Computed values

The (110) surface of 3C-SiC (space group F-43m) (6.2 Å film, hydrogen-capped) was studied in DFT-PBE, where its electron affinity equals 2.72 eV.

a (11-20)-oriented WZ InP surface (6.3 Å slab) was studied in DFT-r2SCAN, where its ionization potential equals 5.70 eV. In the lab, InP (F-43m) shows an ionisation energy of 5.85 eV.